Formula  System  Theory  Remark  Result
Si₃₀B₈O₇₂ model of borosilicate glass with four B for every 15 Si  reaction Si-O + NH3 → Si-NH2 + H-O of one molecule with one Si-O bond, at one 1.61 Å bond picked as typical, with the attacked Si bonded to 4 O, and the leaving O to 2 Si at an angle of 153° to the bond  transition-state theory on r2SCAN+rVV10  not checked against measurements; the glass is a bond-switching model; other bonds change too; includes the molecule's move from another atom, where it may react more easily; no tunnelling or back reaction  pre-exponential factor including the ZPE term at 25 °C (log10 of the value in s⁻¹) 15.5; intrinsic rate constant at 400 °C with the molecule in place at the bond (log10 of the value in s⁻¹) -3.1; pre-exponential factor including the ZPE term at 400 °C (log10 of the value in s⁻¹) 14.1; intrinsic rate constant at 900 °C with the molecule in place at the bond (log10 of the value in s⁻¹) 3.8; pre-exponential factor including the ZPE term at 900 °C (log10 of the value in s⁻¹) 13.7
phosphosilicate glass with one P to eight Si (modelled as Si32P4O74)  reaction P=O + HCl → P(Cl)-OH of one molecule with one P=O bond, at one 1.45 Å bond picked as typical, with the attacked P bonded to O at 1.45, O at 1.55, O at 1.55 and O at 1.59 Å, and the double bond's O to 1 P  transition-state theory on r2SCAN+rVV10  not checked against measurements; the glass is a bond-switching model; rough, as the saddle's unstable mode wasn't resolved; no tunnelling or back reaction  pre-exponential factor including the ZPE term at 900 °C (log10 of the value in s⁻¹) 12.3